{"compound": "amorphous In-Ga-Zn oxide (In:Ga:Zn = 1:1:4)", "system": "In atom (bonded to 5 O; 3.24 Å from the defect) at an O vacancy holding two H (charge +2; as one H on metal and a hydroxyl; the missing O was bonded to 2 Ga and 1 Zn; nearest metals Ga at 1.8 Å, Zn at 1.9 Å, Ga at 2.0 Å, Ga at 3.2 Å and Ga at 3.4 Å)", "method": "r2SCAN", "remark": "not checked against measurements; a learned potential made the glass; without the cell's charged background, about 0.2 eV higher per unit of positive charge; with the core hole its sign may differ", "initial-state In 1s binding-energy shift (relative to its element's mean in the defect-free film) [eV]": -0.16, "initial-state In 1s binding-energy shift (relative to the same atom without the defect) [eV]": -0.06}
{"compound": "the gas-phase reaction SiCl3(NiPr2) → SiCl3(NHiPr) + propene", "method": "ωB97M-V//PBE0-D3(BJ)", "remark": "not checked against measurements", "reaction enthalpy at 298 K [kJ/mol]": 60.1, "Gibbs energy of reaction at 298 K and 1 bar [kJ/mol]": 0.0, "Gibbs energy of reaction at 500 K and 1 bar [kJ/mol]": -41, "Gibbs energy of reaction at 700 K and 1 bar [kJ/mol]": -81}
{"compound": "NH/TiN(111) (1 ML, bulk-continuation N sites)", "system": "C atom (in C6H18HfN3; bonded to 3 H and N; one of 6 alike) of the adsorbed product of the step N-H* + Hf(NMe2)4 → N-Hf(NMe2)3* + HNMe2, surface concentration Γ = 1.08 nm⁻²", "method": "r²SCAN on r²SCAN+rVV10 geometries", "remark": "an idealized termination; the product may have lower forms", "Bader charge of C (ground state) [e]": 0.36, "range of the initial-state C 1s shifts over the like atoms (highest less lowest) [eV]": 0.42}
{"compound": "elementary step Al(CH3)3Cl* + * → Al(CH3)3* + Cl* on RuAl(100) with Al termination", "method": "RPBE//rev-vdW-DF2", "remark": "this method puts whole depositions too far uphill; an adsorbate has partly split", "reaction energy (each species adsorbed separately) [eV]": -0.31}